We ran DFT (r2SCAN) on Au$_3$CoIn$_3$Sn (Pmm2) (spins alternating (100) planes) and found that its mean density of states in a window of roughly ±0.4 eV centred on E$_F$ is 0.436 states/eV per atom and its highest spin moment of any atom is 1.442 μB.
When Ti4CoSe8 (C2/m) is calculated with DFT (LDA), the mean density of states in a window of roughly ±0.4 eV centred on E$_F$ is 0.534 states/eV per atom, the spin polarization around the Fermi energy is -8.53 % and the highest spin moment of any atom is 0.822 μB.
When B$_8$NbV$_7$ (C2) (+3% biaxial strain in the (001) plane, other dimensions held) is calculated with DFT-PBEsol, the mean density of states in a window of roughly ±0.4 eV centred on E$_F$ is 0.391 states/eV per atom, the total energy per atom referenced to zero strain is 35.89 meV/atom and the half-trace of the in-plane stress tensor (compression negative) is 19.31 GPa.
We ran DFT-PBEsol on FePd$_3$Pt$_5$ (Imm2) (spins ferromagnetic) and found that its mean density of states in a window of roughly ±0.4 eV centred on E$_F$ is 1.028 states/eV per atom, its spin polarization around the Fermi energy is -5.50 % and its highest spin moment of any atom is 3.311 μB.
When HfNbSn$_2$TaZr (Ama2) is calculated with r2SCAN+SOC, the mean density of states in a window of roughly ±0.4 eV centred on E$_F$ is 0.528 states/eV per atom and the energy relative to the C2 ordering is -0.572 meV/atom.
We ran r2SCAN+rVV10 on SbSeSi$_2$Te$_2$ (Pm) (on the lattice of Ge2SbTe2Se) and found that its mean density of states in a window of roughly ±0.4 eV centred on E$_F$ is 0.219 states/eV per atom.
When Sr2Co2In (Immm) (spins ferromagnetic) is calculated with hybrid DFT (HSE06), the mean density of states in a window of roughly ±0.4 eV centred on E$_F$ is 0.398 states/eV per atom, the spin polarization around the Fermi energy is -4.93 % and the highest spin moment of any atom is 2.143 μB.
When PtSSb (P2$_1$3) (at 4 GPa) is calculated with DFT (r2SCAN), the mean density of states in a window of roughly ±0.4 eV centred on E$_F$ is 0.396 states/eV per atom.
When Bi$_2$In$_6$PSb$_3$ (Cm) is calculated with DFT (r2SCAN), the mean density of states in a window of roughly ±0.4 eV centred on E$_F$ is 0.075 states/eV per atom.
When Ag$_2$Al$_8$Ni$_2$RuW$_3$ (Fmmm) (on the lattice of RuW3Ni2Cu2Al8) is calculated with DFT-PBEsol, the mean density of states in a window of roughly ±0.4 eV centred on E$_F$ is 0.437 states/eV per atom, the isotropic shear modulus μ (Hill approximation) is 79.51 GPa, the isotropic Young's modulus in the Voigt–Reuss–Hill (VRH) scheme is 211.2 GPa, the Poisson's ratio from the Hill-averaged bulk and shear moduli is 0.329, the polycrystalline longitudinal elastic wave velocity v$_l$ is 5.812 km/s and the aggregate shear-wave velocity V$_S$ is 2.937 km/s.
We ran DFT (r2SCAN) on Mn$_3$NiPt$_4$ (Cmmm) (+2.4% uniaxial strain along [100]) and found that its mean density of states in a window of roughly ±0.4 eV centred on E$_F$ is 0.567 states/eV per atom and its highest spin moment of any atom is 3.917 μB.
We ran r2SCAN+SOC on W6CoPtNi4 (Amm2) (-1.5% biaxial strain in the (100) plane) and found that its mean density of states in a window of roughly ±0.4 eV centred on E$_F$ is 0.736 states/eV per atom.